First-principles data

transition-state theory on rev-vdW-DF2//r2SCAN+rVV10 gives the reaction OH* + aniline → NHPh* + H2O on (101)-oriented α-cristobalite SiO2 with single ≡Si–OH groups at a surface concentration of 4.9 nm⁻² (1.63 nm² cell, gas at 10 Pa) (remark: not checked against measurements) a −kB d ln k_des/d(1/T) of the gaseous product at 250 °C of 0.47 eV and a lg(k_des/s⁻¹) for gaseous product desorption, T = 250 °C of 11.6.
HSE06 on r2SCAN geometries predicts that an In atom (bonded to 6 O; to 5 O without the defect; 2.70 Å from the defect) at interstitial H (charge +1; as a hydroxyl; nearest metals Zn at 2.4 Å, In at 2.6 Å, In at 2.7 Å, Zn at 2.9 Å and Zn at 3.0 Å) in amorphous InGaZnO4 quenched at 3 K/ps (remark: such values missed their lab check, which had only other elements; a learned potential made the glass; the sign means little, as η is near 1) has a ¹¹⁵In nuclear quadrupole coupling constant (C_Q) of -138 MHz.
rev-vdW-DF2 gives Ru(cyclo[CCHCHCHCHCH])(chd)* → Ru(chd)* + cyclo[CCHCHCHCHCH]* on Ru(0001) (chd: 1,3-cyclohexadiene) (remark: this method missed its lab check) an activation energy (Ea) relative to the adsorbed reactant state of 0.53 eV.
ωB97X-D3(BJ) gives gaseous La(SH)3⁺ (doublet, cation of: tris(sulfanyl)lanthanum) a zero point energy (ZPE) of 0.716 eV, a lowest vibrational frequency in the harmonic approximation of 64 cm^-1 and a largest harmonic wavenumber of 2744 cm^-1.
CCSD(T)//PBE0-D3(BJ) gives the gas-phase reaction SiH3(NMe2) + HF → SiH2F(NMe2) + H2 a molar enthalpy of reaction, Δ_rH_m, at 298 K of -145.2 kJ/mol.
LDA on r2SCAN+rVV10 geometries gives a substrate-free HfO2 film 10 cation layers thick, cut parallel to the (-101) plane of the monoclinic P21/c crystal (bare) (remark: not checked against measurements) a surface energy (mean of both faces) of 1.7 J m⁻², a relative energy with the bulk monoclinic (P21/c) phase set to zero of 370.9 meV per cation and an absolute difference in E_vac between the top and bottom surfaces of 0.01 eV.
HSE06-D3(BJ)//r2SCAN+rVV10 predicts that the etch step (*Si)SiCl3 + Cl(g) → *Si• + SiCl4(g) (Cl• breaking the last Si-Si back bond; once the site has reacted with 2 HCl) on Si(100)-(2×1), with one H on each dimer atom (1.18 nm² cell) (remark: this method missed its lab check on barriers; a barrierless path may exist; its electronic state is in doubt; semilocal DFT tends to lower or remove radicals' barriers; the saddle covers only a later part of the step) has an activation energy from the initial state of 0.01 eV and a largest cumulative energy rise from any state to a later one on the reaction and desorption pathway of 0.52 eV.